First-principles data

Calculations on InSb [#63] (under biaxial strain of +3.6% in the (010) plane) with r²SCAN (remark: doubtful: the k-mesh, or the interpolation on it, may be too coarse) yield a shortest Sb–neighbor distance in the first coordination shell of 2.869 Å. Calculations on ordered GaAs0.5Sb0.5 [#8] with r²SCAN yield a shortest Sb–neighbor distance in the first coordination shell of 2.618 Å and a distance from Sb to its farthest first-shell neighbor of 2.653 Å. Calculations on ordered In0.25Ga0.25Al0.5Sb0.5As0.5 [#8] with HSE06 yield a shortest Sb–neighbor distance in the first coordination shell of 2.629 Å and a distance from Sb to its farthest first-shell neighbor of 2.801 Å.